crystal & case & functional & net spin moment inside the atomic spheres of the Si$_2$HF$_3$ at 80.8 fs [μB] \\
\hline
H/Si(111) (initially one H atop each surface Si) with 2.6 × 10¹⁴ cm⁻² of added HF & recoil ejection of Si2HF3 from the surface, 1.15 nm² cell, 0 K, one simulation of a 15.97 eV kick along the outward normal to the whole Si$_2$HF$_3$ unit, which is anchored by 2 Si-Si bonds and whose Si sits 2.96 Å below the top atom & r2SCAN molecular dynamics & 0.00 \\